Compound; Symmetry; Method; Computed band gap [eV]
orthorhombic SrPd2Zn5; Immm; r2SCAN meta-GGA; 0.00
monoclinic C11H11BrN2O2; P21; HSE06 hybrid DFT; 5.01
rhombohedral PbY2I2; R-3m; HSE06 hybrid DFT; 0.39
monoclinic Mn4SiO4(TeO3)Cl2; P21/m; HSE06 hybrid DFT; 3.75
monoclinic Sr2GeSe3; C2/c; HSE06 hybrid DFT; 2.81
Ca2C3; Fdd2; HSE06 hybrid DFT; 1.79
tetragonal Sr2Pd4As3; I-4m2; r2SCAN meta-GGA; 0.00
NpBr2Cl3; Imm2; HSE06 hybrid DFT; 2.05